When NbGa$_{2}$Al (space group I$\bar{4}$m2) is calculated with r2SCAN+rVV10, the mass density is 6.93 g/cc, the formation energy with respect to competing phases is -15 meV atom⁻¹, the atomisation energy per atom is 4.58 eV/atom and the DOS(E$_{F}$) is 0.12 per eV per atom.
We ran DFT (r2SCAN) on Al$_{2}$IrO$_{6}$ (space group P4$_{2}$/mnm) and found that its mass density is 6.67 g/cc, its formation energy with respect to competing phases is 42 meV atom⁻¹, its atomisation energy per atom is 5.62 eV/atom and its DOS(E$_{F}$) is 0.13 per eV per atom.
When Fe2IrAl2 (space group I4/mmm) is calculated with DFT (r2SCAN), the mass density is 9.29 g/cc, the formation energy with respect to competing phases is 22 meV atom⁻¹, the atomisation energy per atom is 5.27 eV/atom and the DOS(E$_{F}$) is 0.50 per eV per atom.
When NbGa2 (space group Pnma) is calculated with DFT (r2SCAN), the mass density is 8.01 g/cc, the formation energy with respect to competing phases is 0 meV atom⁻¹, the atomisation energy per atom is 4.41 eV/atom and the DOS(E$_{F}$) is 0.33 per eV per atom.
When SrRuSi (space group P4/nmm) is calculated with DFT-PBEsol, the mass density is 5.29 g/cc, the formation energy with respect to competing phases is -27 meV atom⁻¹ and the DOS(E$_{F}$) is 0.41 per eV per atom.
We ran r2SCAN+rVV10 on Sc6PbB10Bi (space group P3m1) and found that its mass density is 5.74 g/cc, its formation energy with respect to competing phases is 84 meV atom⁻¹, its atomisation energy per atom is 6.00 eV/atom and its DOS(E$_{F}$) is 0.38 per eV per atom.
We ran r2SCAN+rVV10 on KZnHTe (space group P21/m) and found that its mass density is 3.56 g/cc, its formation energy with respect to competing phases is 51 meV atom⁻¹ and its atomisation energy per atom is 2.45 eV/atom.
When Y$_{5}$Ru$_{2}$Rh$_{2}$ (space group I4/mmm) is calculated with r2SCAN+rVV10, the mass density is 7.40 g/cc, the formation energy with respect to competing phases is -2 meV atom⁻¹, the atomisation energy per atom is 5.75 eV/atom and the DOS(E$_{F}$) is 0.33 per eV per atom.
When Ce$_{2}$Ta$_{2}$C$_{3}$ (space group C2/m) is calculated with DFT (r2SCAN), the mass density is 10.77 g/cc, the atomisation energy per atom is 7.24 eV/atom and the DOS(E$_{F}$) is 0.691 per eV per atom.
We ran r2SCAN+rVV10 on ZnNiP$_{2}$S$_{6}$ (space group C2) and found that its mass density is 3.28 g/cc, its formation energy with respect to competing phases is 3 meV atom⁻¹ and its atomisation energy per atom is 3.69 eV/atom.
We ran DFT (r2SCAN) on A15 Ti$_{3}$Ir (space group Pm$\bar{3}$n) and found that its mass density is 8.90 g/cc, its formation energy with respect to competing phases is -29 meV atom⁻¹, its atomisation energy per atom is 5.91 eV/atom and its DOS(E$_{F}$) is 0.94 per eV per atom.
When strontium telluride (space group P6$_{3}$/mmc) is calculated with r2SCAN+rVV10, the mass density is 3.91 g/cc and the atomisation energy per atom is 4.06 eV/atom. When SrTe (Fm-3m) is measured, the cohesive energy is 660 kJ/mol (heats of formation). When SrTe (rock-salt, Fm-3m) is measured, the density is 4.83 g/cm³.
When ZrGe$_{7}$O$_{16}$ (space group C2) is calculated with DFT-PBEsol, the mass density is 3.63 g/cc and the formation energy with respect to competing phases is 134 meV atom⁻¹.
When LiInSiTeSe3 (space group P1) is calculated with r2SCAN+rVV10, the mass density is 4.37 g/cc, the formation energy with respect to competing phases is 24 meV atom⁻¹ and the atomisation energy per atom is 3.52 eV/atom.
We ran r2SCANh on MgBe7Ge8N16 (space group P1) and found that its mass density is 4.91 g/cc and its formation energy with respect to competing phases is 26 meV atom⁻¹.
When CsMg$_{2}$Rh$_{8}$Ge$_{2}$As$_{3}$ (space group P4/mmm) is calculated with DFT (r2SCAN), the mass density is 8.17 g/cc, the formation energy with respect to competing phases is 76 meV atom⁻¹, the atomisation energy per atom is 4.57 eV/atom and the DOS(E$_{F}$) is 0.36 per eV per atom.
When BaW$_{4}$N$_{6}$ (space group Pmm2) is calculated with r2SCAN+rVV10, the mass density is 11.58 g/cc, the formation energy with respect to competing phases is -80 meV atom⁻¹, the atomisation energy per atom is 6.68 eV/atom and the DOS(E$_{F}$) is 0.13 per eV per atom.
When CaMnC (space group P4/mmm) is calculated with DFT (r2SCAN), the mass density is 3.37 g/cc, the formation energy with respect to competing phases is 237 meV atom⁻¹, the atomisation energy per atom is 4.23 eV/atom and the DOS(E$_{F}$) is 0.37 per eV per atom.
We ran DFT (r2SCAN) on Ba$_{4}$LaIn$_{2}$SnO$_{10}$ (space group P4/mmm) and found that its mass density is 6.59 g/cc, its formation energy with respect to competing phases is 58 meV atom⁻¹, its atomisation energy per atom is 5.23 eV/atom and its DOS(E$_{F}$) is 0.08 per eV per atom.
We ran DFT (r2SCAN) on Li2Ba4(O2)5 (space group P21/c) and found that its mass density is 5.06 g/cc and its atomisation energy per atom is 4.38 eV/atom.
When Li$_{6}$ZnGe$_{3}$Te$_{2}$S$_{8}$ (space group C2) is calculated with r2SCAN+rVV10, the mass density is 3.23 g/cc, the formation energy with respect to competing phases is 24 meV atom⁻¹ and the atomisation energy per atom is 3.59 eV/atom.
When SrIn2S4 (space group Cccm) is calculated with r2SCAN+rVV10, the mass density is 4.12 g/cc and the atomisation energy per atom is 4.07 eV/atom.
When Si$_{5}$O$_{2}$N$_{2}$ (space group P2$_{1}$) is calculated with DFT (r2SCAN), the mass density is 2.46 g/cc, the formation energy with respect to competing phases is 145 meV atom⁻¹ and the atomisation energy per atom is 5.65 eV/atom.
We ran DFT (r2SCAN) on Ca4Sc2Ir3O4 (space group I4/mmm) and found that its mass density is 7.75 g/cc, its atomisation energy per atom is 5.97 eV/atom and its DOS(E$_{F}$) is 0.142 per eV per atom.
We ran r2SCAN+rVV10 on boron arsenide (space group P6$_{3}$mc) and found that its mass density is 5.24 g/cc, its formation energy with respect to competing phases is 8 meV atom⁻¹ and its atomisation energy per atom is 4.80 eV/atom. In experiments on BAs (F-43m), the density is 5.22 g/cm³.
We ran DFT (r2SCAN) on Mn2HfO7 (space group Pa-3) and found that its mass density is 3.93 g/cc, its formation energy with respect to competing phases is 264 meV atom⁻¹ and its atomisation energy per atom is 5.36 eV/atom.
When Zr6CoAu2 (space group P-62m) is calculated with DFT (r2SCAN), the mass density is 9.13 g/cc, the formation energy with respect to competing phases is 49 meV atom⁻¹, the atomisation energy per atom is 5.42 eV/atom and the DOS(E$_{F}$) is 1.29 per eV per atom.
When Th5Ge3 (space group P63/mcm) is calculated with DFT (r2SCAN), the mass density is 10.29 g/cc, the formation energy with respect to competing phases is 58 meV atom⁻¹, the atomisation energy per atom is 5.82 eV/atom and the DOS(E$_{F}$) is 0.56 per eV per atom.
We ran DFT (r2SCAN) on In$_{2}$P$_{3}$N$_{7}$ (space group Cmc2$_{1}$) and found that its mass density is 4.53 g/cc, its formation energy with respect to competing phases is 201 meV atom⁻¹ and its atomisation energy per atom is 4.28 eV/atom.
When Al2Si34C35O (space group Pmm2) is calculated with DFT (r2SCAN), the mass density is 3.21 g/cc, the formation energy with respect to competing phases is 27 meV atom⁻¹ and the atomisation energy per atom is 6.38 eV/atom.
We ran DFT (r2SCAN) on HfTiNbSnB$_{5}$ (space group P$\bar{6}$m2) and found that its mass density is 8.04 g/cc, its formation energy with respect to competing phases is 101 meV atom⁻¹, its atomisation energy per atom is 6.56 eV/atom and its DOS(E$_{F}$) is 0.28 per eV per atom.
When Pd$_{2}$CuAg (space group P4/mmm) is calculated with DFT (r2SCAN), the mass density is 10.90 g/cc, the formation energy with respect to competing phases is 15 meV atom⁻¹, the atomisation energy per atom is 3.83 eV/atom and the DOS(E$_{F}$) is 0.45 per eV per atom.